[PET-MAD-S 1.6 (machine-learned potential)] Hg2Cd3Se2Te3 (space group Cm) (remark: without LO-TO splitting): highest phonon wavenumber at q = 0 (without LO–TO splitting) = 175 cm^-1
[PET-OMAD-S (machine-learned potential)] VTi3CN3 (space group R3m) (remark: without LO-TO splitting): highest phonon wavenumber at q = 0 (without LO–TO splitting) = 686 cm^-1